DFT results

crystal  system  method  remark  impurity segregation energy at its preferred segregation site, relative to its preferred site in bulk ruthenium (negative if bound) [eV]
Zn solute at the (101̄1)[12̄10] STGB in hcp Ru  solute concentration per unit boundary area: 1.52 nm⁻²  DFT-PBEsol  the same calculation in r2SCAN missed its lab check  -0.56